Calculated properties

When N on As's site at the Ga core of the 90° Shockley partial in cubic gallium monoarsenide (GaAs) in #216 (Burgers vector 1/6⟨112⟩, line along ⟨110⟩, glide plane (111), core structure: glide set, with the double-period reconstruction, one defect per 16.0 Å of line) is calculated with dielectric-dependent r2SCAN hybrid on r2SCAN geometries (remark: the same calculation in r2SCAN missed its lab check in Si), the defect–dislocation binding energy for q = 0, positive for attraction is 0.62 eV.
We ran dielectric-dependent r2SCAN hybrid on r2SCAN geometries on interstitial Li at the C core of the 90° Shockley partial in SiC in F-43m (Burgers vector 1/6⟨112⟩, line along ⟨110⟩, glide plane (111), core structure: glide set, with the double-period reconstruction, one defect per 12.3 Å of line) (remark: the same calculation in r2SCAN missed its lab check in Si) and found that its defect–dislocation binding energy for q = +1, positive for attraction is 0.88 eV.